DFT results

| Formula | Symmetry | experiment | Theory | Remark | Energy of formation [eV/atom] |
|---|---|---|---|---|---|
| In$_{6}$Hg$_{3}$Hf$_{2}$La | No. 12 | - | AM05 | doubtful: it includes the strain energy of another functional's geometry | -0.25 |
| BiAu$_{3}$Te$_{4}$ | No. 12 | - | DFT (PBEsol) | - | -0.07 |
| Cs2Li3H5 | C2/m | - | DFT (r2SCAN) | - | -0.33 |
| Sc2GaAl2N5 | R3m | - | r²SCAN+D3(BJ) | - | -1.49 |
| AlGa$_{4}$Sb$_{5}$ | No. 44 | - | DFT (PBEsol) | - | -0.12 |
| ZrHfB$_{4}$ | No. 191 | - | hybrid DFT (HSE06) | - | -1.10 |
| NaBVO$_{4}$ | No. 82 | - | r²SCAN+D3(BJ) | - | -2.46 |
| Ga$_{2}$In$_{3}$P$_{4}$Sb | No. 8 | - | N12 | - | -0.21 |
| Zn$_{2}$Pd$_{2}$Ca | No. 139 | - | hybrid DFT (HSE06) | - | -0.63 |
| Ga$_{2}$In$_{2}$PSb$_{3}$ | No. 160 | - | DFT-LDA | - | -0.12 |
| MgScHf | I4mm | - | DFT (PBEsol) | - | -0.01 |
| CuPtBa$_{2}$ | No. 38 | - | TM | doubtful: it includes the strain energy of another functional's geometry | -0.27 |
| Mn$_{2}$GeS$_{4}$ | No. 121 | - | DFT-LDA | - | -0.57 |
| yttrium vanadate | No. 141 | - | vdW-DF-cx | doubtful: it includes the strain energy of another functional's geometry | -3.17 |
| Ga$_{3}$Ir$_{4}$Ge | No. 123 | - | DFT (PBEsol) | - | -0.29 |
| GaTa | No. 63 | - | DFT (PBEsol) | - | -0.25 |
| GaTi$_{3}$C | No. 63 | - | DFT (PBEsol) | - | -0.74 |
| InCuTi$_{2}$ | No. 123 | - | PET-OMat-S (machine-learned potential) | - | -0.10 |
| Sb3GaS4Te2 | Cm | - | r²SCAN+D3(BJ) | - | -0.33 |
| YNiHgGe2 | I-4m2 | - | DFT (r2SCAN) | - | -0.32 |
| Bi$_{3}$O$_{4}$I | No. 123 | - | r²SCAN+D4 | - | -1.31 |
| Cu$_{5}$La | No. 216 | Cu5La (P6/mmm): formation enthalpy -75.7 kJ/mol (298 K) | DFT (PBEsol) | - | -0.09 |
| TiMo2Si6 | C222 | - | PET-MAD-S 1.6 (machine-learned potential) | - | -0.46 |
| In$_{5}$PAs$_{3}$Sb | No. 160 | - | DFT (r2SCAN) | - | -0.33 |